Computed values

Q: What does r2SCAN+rVV10 give for Sn<sub>2</sub>Sb<sub>2</sub>Te<sub>5</sub> [No. 164]?
A: The bulk modulus is 36 GPa.

Task: estimate the r²SCAN result for the copper germanide Cu<sub>7</sub>Ge<sub>3</sub> [No. 12].
Answer: bulk modulus 134 GPa

Q: What does HSEsol give for the magnesium mercury ruthenium sulfide Mg<sub>8</sub>Hg<sub>3</sub>RuS<sub>12</sub> [No. 1]?
A: The calculated least direct gap is 1.82 eV and the density is 3.87 g/cm³.

Task: estimate the r²SCAN result for a CuSbTe(011) slab [No. 62].
Answer: work function 4.85 eV

Task: estimate the HSE result for the potassium gadolinium palladium oxide KGdPdO<sub>3</sub> [No. 12].
Answer: magnetic moment 0.00 μB/atom

Task: estimate the r2SCAN+rVV10 result for the barium zinc oxide Ba<sub>3</sub>ZnO<sub>4</sub> [No. 15] (no spin).
Answer: volume 18.7 Å³/atom

Task: estimate the r²SCAN result for the (20-25) surface plane of Ta-Zn compound Ta<sub>6</sub>Zn<sub>7</sub> [No. 166].
Answer: surface energy 2.41 J/m2

Task: estimate the r²SCAN result for W5N6 [P63/mcm].
Answer: bulk modulus 331 GPa

Q: What does r²SCAN give for the (103) surface of LiSc4Pt3 [I4/mmm]?
A: The surface energy is 1.34 J/m2.

Task: estimate the HSE result for the sodium copper oxide Na<sub>3</sub>CuO<sub>2</sub> [No. 72].
Answer: calculated band gap 2.53 eV

Task: estimate the r²SCAN result for Nb4WSi3 [I4/mcm].
Answer: density 8.46 g/cm³, energy above competing phases -7 meV/atom, cohesive energy 6.60 eV/atom and states at Fermi level 0.53 per eV per atom

Q: What does GGA-PBEsol give for Ni2GaO4 [Fd-3m]?
A: The density is 6.12 g/cm³, the energy above competing phases is 79 meV/atom and the states at Fermi level is 0.46 per eV per atom.

Q: What does r²SCAN give for Zr<sub>3</sub>SiO [No. 63]?
A: The bulk modulus is 162 GPa.

Q: What does r²SCAN give for the titanium copper nitride Ti<sub>3</sub>CuN [No. 63]?
A: The density is 5.63 g/cm³, the energy above competing phases is -10 meV/atom, the cohesive energy is 5.49 eV/atom and the states at Fermi level is 0.74 per eV per atom.

Q: What does HSE give for In<sub>6</sub>TeO<sub>12</sub> [No. 148]?
A: The calculated band gap is 2.87 eV.

Q: What does r²SCAN give for the (010) surface plane of Nb-W compound NbW<sub>4</sub> [No. 12]?
A: The work function is 4.69 eV.